DFT results

Crystal, Symmetry, Functional, Plasmonic figure of merit −ε′/ε″ at 633 nm, Reflectivity at 633 nm [%], "T_vis (daylight, 10 nm thick film) [%]", Reflectance difference between polarizations at 633 nm [points]
YIrP, P2_13, r²SCAN, 0.00, 49, 21, 0